DFT results

We ran HSE06-D3(BJ)//r2SCAN+rVV10 on the reaction O-SiHCl2* + H2O → O-SiHCl(OH)* + HCl (co-reactant's ligand exchange; following O-H* + SiHCl3 → O-SiHCl2* + HCl; the grafted Si is bonded to one O of the surface) on amorphous InGaZnO₄ with an areal OH density of 6.9 groups/nm² (A = 1.16 nm² per surface cell) (remark: not checked against measurements; one patch of a glass that a learned potential made) and found that its binding energy before reaction (negative if bound) is -0.78 eV, its reaction energy after desorption of the gaseous product, relative to the separated reactants is -0.09 eV, its E_rxn at the most stable site found (separated products vs. separated reactants) is -0.30 eV, its pre-desorption reaction energy, from separated reactants to adsorbed products is -0.14 eV and its energy of desorption of the gaseous product is 0.05 eV. We ran r2SCAN+rVV10 on the reaction Si-H + H2O → Si-OH + H2 of one molecule with one Si-H bond in hydrogenated amorphous silicon, with 10% H (modelled as H12Si108) (at one 1.49 Å bond picked as typical, with the attacked Si bonded to H at 1.49, H at 1.49, Si at 2.34 and Si at 2.36 Å, and the leaving H to 1 Si, at the transition state) (remark: a learned potential made the glass) and found that its net Bader charge of the silicon atom under attack is 1.59 e, its net atomic charge of the leaving H from Bader analysis is -0.55 e, its net Bader charge on the reacting molecule's O is -1.37 e and its net atomic charge of the transferred H from Bader analysis is 0.49 e. We ran ωB97M-V/SMD//B3LYP-D4 on the aqueous oxidation of the Si-Si bond of SiH-Si under the dimer of a nine-atom cage cut from Si(100) and capped with H (a cluster model of silicon) by H2O2 (microsolvated by 3 additional H2O, c(etchant) = 1 mol/L, oxidation in multiple steps) (remark: this method missed its lab check; the change with temperature is unreliable) and found that its overall free-energy barrier ΔG‡ (80 °C, largest climb from the reactants or any earlier minimum) is 143.2 kJ/mol and its log₁₀(k_TST/s⁻¹) per bond (80 °C, [etchant] = 1 M) is -8.3. We ran r2SCAN+rVV10 on the band of the bend of OH bonded to Hf and Zr (the 2nd highest in wavenumber of 3 such; one mode per cell) at the reacting site after the step O-H* + HfCl4 → O-HfCl3* + HCl on hydroxylated (-111) face of monoclinic-phase ZrO₂ with bridge-bonded OH at an areal density of 4.5 nm⁻² (in-plane cell area of 1.3 nm²) (remark: not checked against measurements; the product may have lower forms; less sure, as it couples to atoms that were held) and found that its IR intensity per cell with the field normal to the surface is 0.0 km/mol.